First-principles data

With r2SCAN+rVV10, we obtain for a Cl atom (in Cl5W; bonded to W; Cl-W 2.25 Å; one of 2 alike) of reacted WCl6 (split into Cl5W (on Ir and O) and Cl (on Ir)) on Ir(111) with a quarter monolayer of O adsorbed at fcc hollows in a (2×2) pattern (surface coverage 0.98 nm⁻²) (remark: other products may be lower) a height z (z = 0 at the top heavy atom of the adsorbate-free surface) of 3.4 Å.
Calculations on an isolated neutral Cd–Hg atom pair (head-on approach along the lowest potential curve found, at the stated c.m. energy) with scalar-relativistic Hartree-Fock (remark: not checked against measurements) yield an internuclear separation at closest approach for E = 1 eV of 2.592 Å, an internuclear separation at closest approach for E = 3 eV of 2.222 Å, an internuclear separation at closest approach for E = 10 eV of 1.877 Å, an internuclear separation at closest approach for E = 30 eV of 1.588 Å, an internuclear separation at closest approach for E = 100 eV of 1.289 Å and an internuclear separation at closest approach for E = 300 eV of 1.020 Å.
Calculations on the second intermediate in the aqueous cleavage of the Zr-N bond of Zr(OH)3-NHZr(OH)3 (a cluster model of the oxidised surface of a nitride of Zr) by H2O2 (keeping its O-O bond) (3 further explicit waters, etchant at 1 mol/L, a path on which the metal first binds the new group; at this point: with the bond whole and a new group other than water on the metal) with B3LYP-D4/C-PCM yield a d(Zr–N) for the bond to the leaving group of 2.344 Å.
With r2SCAN-D4//ωB97X-D3(BJ), we obtain for gaseous Ge(SiH3) (name: (silyl)germanium) (remark: not checked against measurements) a vertical ionization potential of 7.79 eV, an adiabatic ionization energy of 7.70 eV, an EA (vertical) of 1.69 eV, an AEA of 1.82 eV and an anion VDE of 1.88 eV.
With r2SCAN with HSE06 band edges, we obtain for Ca on Si's site in diamond cubic Si (Fd-3m) (remark: a charge may not be stable; not converged with the cell's size) a charge-state transition level (1+/2+) referenced to the VBM of 0.02 eV, a charge-state transition level (1+/2+) under the CBM of 1.12 eV, a charge-state transition level (0/1+) referenced to the VBM of 0.53 eV, a charge-state transition level (0/1+) under the CBM of 0.61 eV, a charge-state transition level (1-/0) referenced to the VBM of 0.68 eV and a charge-state transition level (1-/0) under the CBM of 0.46 eV.
Calculations on the perovskite phase of BaTiO3 ((110) film, biaxial ε_∥ = -2%, SG Amm2, pc axes a ≤ b) with LDA (remark: the same calculation in r2SCAN+rVV10 missed its lab check; the cell is polar, so this may be a frozen ferroelectric's response; r2SCAN+rVV10 missed a lab check of how strain shifts anatase's soft mode) yield a soft-mode frequency (E ∥ a) of 173 cm⁻¹, a soft-mode frequency (E ∥ b) of 173 cm⁻¹, a soft-mode frequency ω_s in the c direction of 148 cm⁻¹, a Δε_soft/ε_ion along a of 0.11, a proportion of the ionic dielectric response along b arising from the soft phonon of 0.12 and a relative weight of the soft mode in the phonon part of the permittivity (E ∥ c) of 0.98.
With ωB97M-V/C-PCM//B3LYP-D4, we obtain for the aqueous oxidation of the Si-Si bond of SiH2(SiH3)-SiH3 (a cluster model of silicon) by ClO⁻ (3 further explicit waters, etchant at 1 mol/L, multistep oxidation) (remark: this method missed its lab check) an activation free energy at 25 °C (largest rise from the reactants or any earlier minimum) of 59.1 kJ mol⁻¹ and a log10(k_Eyring/s⁻¹) per bond at 25 °C with 1 mol/L etchant of 2.4.
Calculations on an O atom (bonded to 2 In, 1 Ga and 1 Zn at 1.89 to 2.22 Å) in amorphous InGaZnO4 (defect-free, quenched sample 7) with LAK on r2SCAN geometries (remark: such values missed their lab check; a learned potential made the glass) yield a nuclear quadrupole coupling constant C_Q of ¹⁷O of -3.23 MHz.
With r²SCAN, we obtain for interstitial F at the threading screw (c-type) dislocation in GaN (P63mc) (Burgers vector [0001], line along [0001], lowest core structure found, one defect per 10.4 Å of line) a nearest-neighbor distance of F at the dislocation core, charge state +1 of 1.82 Å, a Löwdin atomic charge of F at the dislocation core (defect charge state +1) of -0.40 e, a distance r from the core center, most stable site, charge state +1 of 0.6 Å and a Voronoi excess volume, before segregation, of its most favourable core site at charge +1 of 1.4 %.
With transition-state theory on rev-vdW-DF2//r2SCAN+rVV10, we obtain for the reaction Hf(NO3)4 → HfN4O12* (with its ring open) at a full inhibitor layer of acetic acid (bound by AcOH → C2H3O2* + ½ H2; 7.4 per nm²), less one molecule per cell, on bare W(110) surface (surface cell area 1.48 nm², p = 10 Pa) (remark: not checked against measurements; a higher saddle may lie on the way; an unconfirmed saddle; the inhibitors move aside, over an unknown barrier; with estimated vibrations) a common logarithm of the rate coefficient for the reverse process (per second) at 250 °C of 1.4 and a lg of the reactive collision probability at the surface at 250 °C of 0.0.
Calculations on antipolar orthorhombic (Pbca) HfO2 doped with 12.5 cat.% Bi, charge-compensated by oxygen vacancies on 3.12% of the O sites (stress-free, Hf28Bi4O62 SQS supercell, one configuration) with r²SCAN (remark: not checked against measurements) yield a shortest axis of the pseudocubic unit cell of 5.087 Å, an intermediate pseudocubic lattice parameter of 5.133 Å and a maximum pseudocubic lattice parameter of 5.266 Å.
Calculations on a vacuum-separated ZrO2 (010) slab containing 6 cation planes and constructed from the antipolar orthorhombic structure (space group Pbca) (planes indexed using lattice constants 10.1, 5.3, 5.1 Å, after adsorption of 5 H2O on each face of the 51 Å² cell) with r2SCAN+rVV10 (remark: not checked against measurements) yield an average cation Bader charge in cation layer 1 from the surface (averaged over both surfaces) of 2.70 e, an average cation Bader charge in cation layer 2 from the surface (averaged over both surfaces) of 2.68 e and an average cation Bader charge in cation layer 3 from the surface (averaged over both surfaces) of 2.68 e.